First-principles data

With DFT (r2SCAN), we obtain for a Ga atom (bonded to 5 O; to 4 O without the defect; 2.39 Å from the defect) at interstitial H (charge -1; as a hydroxyl; nearest metals Ga at 2.4 Å, Ga at 2.5 Å, Ga at 2.8 Å, Ga at 3.0 Å and Ga at 3.0 Å) in a-Ga₂O₃ (remark: such values missed their lab check; a learned potential made the glass; metals trap two of the electrons; includes a lasting rearrangement of the glass) a quadrupole interaction constant C_Q of the ⁷¹Ga nucleus of 17.7 MHz and a quadrupolar asymmetry parameter η_Q of 0.43.

Calculations on a Ga atom (bonded to 5 O; 3.95 Å from the defect) at an O vacancy holding one H (charge -1; as H on metal; the missing O was bonded to 2 In and 1 Ga; nearest metals Ga at 1.7 Å, In at 1.8 Å, In at 2.2 Å, Ga at 3.1 Å and Ga at 3.4 Å) in amorphous indium gallium zinc oxide with an atomic ratio of In:Ga:Zn = 3:2:1 with DFT (r2SCAN) (remark: such values missed their lab check; a learned potential made the glass; it may ionize in a larger cell; metals trap two of the electrons, and in HSE06 such forms are almost never as stable as charge +1) yield a quadrupole interaction constant C_Q of the ⁷¹Ga nucleus of 17.8 MHz and a quadrupolar asymmetry parameter η_Q of 0.52.

With LAK on r2SCAN geometries, we obtain for a Ga atom (bonded to 4 O; 3.94 Å from the defect) at an O vacancy (charge 0; the missing O was bonded to 2 Ga and 1 Zn; nearest metals Ga at 1.2 Å, Ga at 1.6 Å, Zn at 2.1 Å, Zn at 2.8 Å and Ga at 3.2 Å) in amorphous Ga-Zn oxide (Ga:Zn = 1:1) (remark: such values missed their lab check; a learned potential made the glass) a quadrupole interaction constant C_Q of the ⁷¹Ga nucleus of -9.7 MHz.

Calculations on a Ga atom (bonded to 4 O; 3.23 Å from the defect) at an O vacancy (charge +2; the missing O was bonded to 1 In and 2 Ga; nearest metals Ga at 2.0 Å, In at 2.4 Å, Ga at 3.0 Å, Ga at 3.1 Å and Ga at 3.2 Å) in amorphous indium gallium zinc oxide with an atomic ratio of In:Ga:Zn = 1:2:1 with LAK on r2SCAN geometries (remark: such values missed their lab check; a learned potential made the glass) yield a quadrupole interaction constant C_Q of the ⁷¹Ga nucleus of 13.2 MHz.

With LAK on r2SCAN geometries, we obtain for a Ga atom (bonded to 4 O and 1 H; to 4 O without the defect; 1.84 Å from the defect) at an O vacancy holding two H (charge 0; as two H on metals; the missing O was bonded to 3 Ga; nearest metals Ga at 1.9 Å, Ga at 2.3 Å, Ga at 2.7 Å, Ga at 3.0 Å and Ga at 3.3 Å) in a-InGaO (In:Ga = 1:2) (remark: such values missed their lab check; a learned potential made the glass; includes a lasting rearrangement of the glass) a quadrupole interaction constant C_Q of the ⁷¹Ga nucleus of 21.5 MHz.

With LAK on r2SCAN geometries, we obtain for a Ga atom (bonded to 5 O; 3.02 Å from the defect) at an O vacancy holding two H (charge 0; as two H on metals; the missing O was bonded to 1 In and 2 Ga; nearest metals Ga at 1.9 Å, Ga at 2.0 Å, In at 2.5 Å, In at 3.1 Å and In at 3.3 Å) in a-InGaO (In:Ga = 2:1) (remark: such values missed their lab check; a learned potential made the glass; the sign means little, as η is near 1) a quadrupole interaction constant C_Q of the ⁷¹Ga nucleus of 14.5 MHz.

With DFT (r2SCAN), we obtain for a Ga atom (bonded to 4 O; 2.54 Å from the defect) at an O vacancy with one H 3.3 Å away (charge -1; as H on metal; the missing O was bonded to 1 In and 2 Ga; the metals nearest to the vacant site are In at 1.5 Å, Ga at 1.7 Å, Ga at 2.7 Å, Ga at 3.5 Å and In at 3.7 Å) in a-InGaO (In:Ga = 1:1) (remark: such values missed their lab check; a learned potential made the glass; metals trap two of the electrons, and in HSE06 such forms are almost never as stable as charge +1) a quadrupole interaction constant C_Q of the ⁷¹Ga nucleus of 22.1 MHz and a quadrupolar asymmetry parameter η_Q of 0.72.

With DFT (r2SCAN), we obtain for a Ga atom (neighbours O at 1.92, 1.95, 2.06 and 2.09 Å; H at 1.54 Å; nearest metal Ga at 3.02 Å; 1.54 Å from the defect) at an O vacancy holding one H (charge -1; as H on metal; the missing O was bonded to 3 Ga; nearest metals Ga at 1.6 Å, Ga at 1.7 Å, Ga at 2.1 Å, Ga at 3.2 Å and Ga at 3.6 Å) in a-GaZnO (Ga:Zn = 5:1) (remark: such values missed their lab check; a learned potential made the glass; metals trap two of the electrons; the sign means little, as η is near 1) a quadrupole interaction constant C_Q of the ⁷¹Ga nucleus of 21.8 MHz and a quadrupolar asymmetry parameter η_Q of 0.98.

Calculations on a Ga atom (bonded to 4 O; 3.56 Å from the defect) at an O vacancy (charge +2; the missing O was bonded to 3 In and 1 Ga; nearest metals In at 2.4 Å, In at 2.5 Å, In at 2.5 Å, Ga at 2.5 Å and Ga at 3.2 Å) in amorphous indium gallium zinc oxide with an atomic ratio of In:Ga:Zn = 1:4:1 with HSE06 on r2SCAN geometries (remark: such values missed their lab check; a learned potential made the glass; includes a lasting rearrangement of the glass; the sign means little, as η is near 1) yield a quadrupole interaction constant C_Q of the ⁷¹Ga nucleus of -18.9 MHz.

Calculations on a Ga atom (bonded to 4 O; 2.93 Å from the defect) at an O vacancy with one H 4.1 Å away (charge -1; as H on metal; the missing O was bonded to 2 Ga and 1 Zn; the metals nearest to the vacant site are Zn at 1.3 Å, Ga at 1.4 Å, Ga at 2.5 Å, Ga at 3.3 Å and Ga at 3.7 Å) in a-GaZnO (Ga:Zn = 2:1) with LAK on r2SCAN geometries (remark: such values missed their lab check; a learned potential made the glass; metals trap two of the electrons; includes a lasting rearrangement of the glass) yield a quadrupole interaction constant C_Q of the ⁷¹Ga nucleus of 17.4 MHz.

Calculations on a Ga atom (bonded to 4 O; 2.29 Å from the defect) at an O vacancy (charge +2; the missing O was bonded to 3 Ga; nearest metals Ga at 2.1 Å, Ga at 2.3 Å, Ga at 2.7 Å, Ga at 2.7 Å and Ga at 3.8 Å) in a-InGaO (In:Ga = 1:5) with DFT (r2SCAN) (remark: such values missed their lab check; a learned potential made the glass; the sign means little, as η is near 1) yield a quadrupole interaction constant C_Q of the ⁷¹Ga nucleus of 26.1 MHz and a quadrupolar asymmetry parameter η_Q of 0.98.

Calculations on a Ga atom (bonded to 4 O; 2.86 Å from the defect) at interstitial H (charge +1; as a hydroxyl; nearest metals Ga at 2.3 Å, Ga at 2.5 Å, Ga at 2.5 Å, Ga at 2.9 Å and Zn at 3.0 Å) in amorphous indium gallium zinc oxide with an atomic ratio of In:Ga:Zn = 2:3:1 with LAK on r2SCAN geometries (remark: such values missed their lab check; a learned potential made the glass; includes a lasting rearrangement of the glass) yield a quadrupole interaction constant C_Q of the ⁷¹Ga nucleus of -24.7 MHz.

With DFT (r2SCAN), we obtain for a Ga atom (bonded to 4 O; 3.23 Å from the defect) at an O vacancy holding one H (charge -1; as H on metal; the missing O was bonded to 2 In, 1 Ga and 1 Zn; nearest metals In at 1.7 Å, Ga at 2.0 Å, In at 2.4 Å, Zn at 2.7 Å and Zn at 3.4 Å) in InGaZnO₄ (amorphous, low density, 4.75 g/cm³) (remark: such values missed their lab check; a learned potential made the glass; it may ionize in a larger cell; metals trap two of the electrons, and in HSE06 such forms are almost never as stable as charge +1) a quadrupole interaction constant C_Q of the ⁷¹Ga nucleus of -19.3 MHz and a quadrupolar asymmetry parameter η_Q of 0.55.

Calculations on a Ga atom (bonded to 4 O at 1.81 to 1.95 Å) in amorphous indium gallium zinc oxide with an atomic ratio of In:Ga:Zn = 3:1:1 (defect-free, quenched sample 6) with HSE06 on r2SCAN geometries (remark: such values missed their lab check; a learned potential made the glass) yield a quadrupole interaction constant C_Q of the ⁷¹Ga nucleus of 24.1 MHz.

Calculations on a Ga atom (bonded to 4 O; 2.30 Å from the defect) at interstitial H (charge -1; as a hydroxyl; nearest metals Ga at 2.3 Å, Zn at 2.6 Å, Ga at 2.6 Å, In at 2.8 Å and In at 2.8 Å) in amorphous indium gallium zinc oxide with an atomic ratio of In:Ga:Zn = 2:1:3 with LAK on r2SCAN geometries (remark: such values missed their lab check; a learned potential made the glass; metals trap two of the electrons, and in HSE06 such forms are almost never as stable as charge +1; includes a lasting rearrangement of the glass) yield a quadrupole interaction constant C_Q of the ⁷¹Ga nucleus of -6.7 MHz.

With DFT (r2SCAN), we obtain for a Ga atom (bonded to 4 O; 3.38 Å from the defect) at an O vacancy holding two H (charge 0; as two H on metals; the missing O was bonded to 2 Ga and 1 Zn; nearest metals Zn at 1.7 Å, Ga at 2.3 Å, Ga at 2.3 Å, Zn at 3.4 Å and Ga at 3.4 Å) in a-GaZnO (Ga:Zn = 1:2) (remark: such values missed their lab check; a learned potential made the glass) a quadrupole interaction constant C_Q of the ⁷¹Ga nucleus of 15.8 MHz and a quadrupolar asymmetry parameter η_Q of 0.28.

Calculations on a Ga atom (bonded to 4 O at 1.83 to 1.87 Å) in a-InGaO (In:Ga = 3:1) (defect-free, quenched sample 6) with HSE06 on r2SCAN geometries (remark: such values missed their lab check; a learned potential made the glass) yield a quadrupole interaction constant C_Q of the ⁷¹Ga nucleus of -14.9 MHz.

With HSE06 on r2SCAN geometries, we obtain for a Ga atom (bonded to 4 O and 1 H; to 4 O without the defect; 1.73 Å from the defect) at interstitial H (charge -1; as H on metal; nearest metals Zn at 1.6 Å, Ga at 1.7 Å, Ga at 3.5 Å, In at 3.5 Å and In at 3.6 Å) in amorphous indium gallium zinc oxide with an atomic ratio of In:Ga:Zn = 1:1:2 (remark: such values missed their lab check; a learned potential made the glass; usually not the lowest form at this charge) a quadrupole interaction constant C_Q of the ⁷¹Ga nucleus of 10.1 MHz.